When an O atom (bonded to 2 Si at 1.64 to 1.65 Å with an angle of 142°; 2.0 Å from the defect's centre; at the Si/SiO2 interface at the channel's upper face) at a Si dangling bond (backed by two Si and one O) with added F (charge 0; 0.2 Å into the amorphous SiO2 from the Si/SiO2 interface at the channel's upper face) in a stack of dielectric stack of HfO$_{2}$ on nitrided SiO$_{2}$ on the (001) surface of silicon is calculated with HSE06 ΔSCF (remark: atoms' shifts narrowly missed their lab check; one small model of the interface), the ΔBE of O 1s (reference: mean line inside the a-SiO$_{2}$ on top of the channel, defect absent) is -0.68 eV. We ran LAK ΔSCF on r2SCAN geometries on an O atom (neighbours Zn at 1.92 Å (which has 3 O), Zn at 1.96 Å (4 O), Zn at 2.03 Å (3 O), In at 2.35 Å (5 O); 2.66 Å from the defect) at an O vacancy (charge 0; the missing O was bonded to 1 Ga and 3 Zn; nearest metals Zn at 1.4 Å, Ga at 1.6 Å, Zn at 2.4 Å, Zn at 2.6 Å and Zn at 3.3 Å) in amorphous In-Ga-Zn oxide (In:Ga:Zn = 1:3:6) (remark: not checked against measurements; a learned potential made the glass; includes a lasting rearrangement of the glass) and found that its O 1s core-level binding energy shift relative to the O average in the defect-free film is -0.23 eV. When a scandium atom occupying a hafnium lattice site complexed with a titanium atom occupying a hafnium lattice site in Hf1 O4 Zr1 in Pc, monoclinic (polar orthorhombic phase, Hf and Zr in alternate (001) planes, charge -1, atom: O with 1 Ti at 1.83 Å, 1 Zr at 2.23 Å and 1 Sc at 2.27 Å, 1.8 Å from the defect) is calculated with PBEsol ΔSCF on r2SCAN geometries (remark: such values missed their lab check), the O 1s XPS chemical shift vs. the equivalent site in the defect-free crystal is -0.21 eV and the O 1s core-level binding energy shift relative to the average over O sites in the perfect crystal is -0.44 eV. When an O atom (bonded to C and Ti, and to Hf of the surface; one of 3 alike) of intact adsorbed Ti(OMe)4 on OH-terminated amorphous HfO$_{2}$ (6.7 OH nm⁻²) (adsorbed at an areal density of 0.84/nm²) is calculated with r2SCAN ΔSCF on r2SCAN+rVV10 geometries (remark: not checked against measurements; one small patch, and a learned potential made the glass; a bond of the surface opens), the core-level O 1s binding-energy shift (relative to O bonded to C and Ti in gaseous Ti(OMe)4) is -0.88 eV, the initial-state part of the O 1s shift (relative to O bonded to C and Ti in gaseous Ti(OMe)4) is 0.31 eV and the final-state (screening) part of the O 1s shift (relative to O bonded to C and Ti in gaseous Ti(OMe)4) is -1.19 eV. When an O atom (bonded to 4 La at 2.30 to 3.02 Å; 2.8 Å from the defect's centre; 3.0 Å into the amorphous La2O3 from the interface) at an O vacancy (charge 0; 3.5 Å into the amorphous La2O3 from the interface) in a stack of amorphous HfO$_{2}$ with an amorphous La$_{2}$O$_{3}$ overlayer is calculated with r2SCAN ΔSCF on HSE06 geometries (remark: atoms' shifts narrowly missed their lab check; one small model of the interface; includes a wider rearrangement of the stack; atoms move off their sites; the atoms were relaxed in a higher electronic state), the O 1s XPS peak shift toward higher binding energy from the average position inside the amorphous La$_{2}$O$_{3}$ before the defect is introduced is -0.07 eV. When an O atom (bonded to 1 Si at 1.62 Å and 1 Ga at 1.82 Å with an angle of 125°; 2.7 Å from the defect's centre; 1.0 Å into the amorphous SiO2 from the interface at the Ga face (0001) of GaN) at an O vacancy (charge 0; 0.7 Å into the amorphous SiO2 from the interface at the Ga face (0001) of GaN) in a stack of GaN/SiO$_{2}$ heterostructure formed on the polar surfaces of GaN is calculated with PBEsol ΔSCF on HSE06 geometries (remark: atoms' shifts narrowly missed their lab check; one small model of the interface), the ΔBE (O 1s, same atom, with defect minus without) is -0.25 eV, the initial-state part of the defect-induced O 1s BE shift (same atom, with vs. without the defect) is 0.05 eV and the O 1s chemical shift due to final-state effects, relative to the same atom in the defect-free system is -0.30 eV. We ran HSE06 ΔSCF on r2SCAN geometries on a nickel atom occupying a germanium lattice site in argutite (GeO$_{2}$) (charge 0, atom: O with 1 Ni at 1.87 Å and 2 Ge at 1.87 to 1.91 Å, 1.9 Å from the defect) (remark: such values missed their lab check) and found that its O 1s XPS chemical shift relative to the defect-free host is -0.29 eV. We ran RPBE ΔSCF on r2SCAN+rVV10 geometries on an O atom (bonded to C, and to 2 Co of the surface) of intact adsorbed tBuCOOH on uncovered (0001) face of cobalt (adsorbed at an areal density of 1.19/nm²) (remark: not checked against measurements) and found that its core-level O 1s binding-energy shift (relative to O bonded to C in gaseous tBuCOOH, after adding the adsorbate-free surface's work function) is -0.39 eV. When an O atom (bonded to 3 Al at 1.76 to 1.94 Å; 2.7 Å from the defect's centre; 3.6 Å into the amorphous Al2O3 from the electrode's outer plane) at interstitial Cl (2.2 Å into the amorphous Al2O3 from the electrode's outer plane) in a stack of amorphous Al2O3 between Mo(110) electrodes with 6.2 more O per nm² is calculated with LAK ΔSCF on r2SCAN geometries (remark: atoms' shifts narrowly missed their lab check; one small model of the interface; the stack has a lower, rebuilt form; includes a wider rearrangement of the stack; the shift's zero is unsure by a few tenths of an eV), the O 1s BE shift (reference: mean peak position in defect-free amorphous Al$_{2}$O$_{3}$, 3–5.5 Å from the metal) is -0.59 eV. We ran r2SCAN ΔSCF on r2SCAN+rVV10 geometries on an O atom (bonded to O, and to Si of the surface) of intact adsorbed O3 on clean Si$_{0.5}$Ge$_{0.5}$(100)-p(2×2) with buckled dimers (adsorbed at an areal density of 0.82/nm²) (remark: not checked against measurements; one random arrangement of the alloy; at best metastable, as a reacted form is lower; less sure, as electrons probably drifted into a level that the hole pulls down) and found that its BE(O 1s) − BE(O 1s, O bonded to O in O$_{3}$ gas) is -5.69 eV and its final-state effect on the oxygen 1s core-level shift from oxygen bonded to another O atom in an isolated O$_{3}$ molecule is -3.80 eV. We ran r2SCAN ΔSCF on r2SCAN+rVV10 geometries on an O atom (in C2H6AlO; bonded to H and Al, and to La of the surface; accepting 2 H bonds from O) of the adsorbed product of the step O-AlEt2* + H2O → O-AlEt(OH)* + C2H6 (earlier: AlEt3 monomer binds at O-H and loses Et as C2H6) on hydroxylated hexagonal La$_{2}$O$_{3}$(0001) (10.0 OH/nm²) (adsorbed at an areal density of 0.83/nm²) (remark: its lab check passed, but had no case like this; one of several forms of this termination; the surface is metastable, as it has a lower form; the substrate's O line converged slowly; the product may have lower forms; a little less sure, as it converged slowly) and found that its XPS chemical shift of O 1s from the substrate component is 3.85 eV and its screening component of the substrate-referenced oxygen 1s binding-energy shift is 2.02 eV. When an O atom (bonded to 2 Si at 1.64 to 1.66 Å with an angle of 137°; 1.7 Å from the defect's centre; 1.9 Å into the amorphous SiO2 from the interface) at a Si dangling bond (backed by two O and one Si) (charge 0; spin moment 1 μB; 1.4 Å into the amorphous SiO2 from the interface) in a stack of Si(111)–SiO$_{2}$ interface is calculated with PBEsol ΔSCF on HSE06 geometries (remark: atoms' shifts narrowly missed their lab check; one small model of the interface; the mean of any spin-split line), the ΔBE (O 1s, same atom, with defect minus without) is -0.16 eV.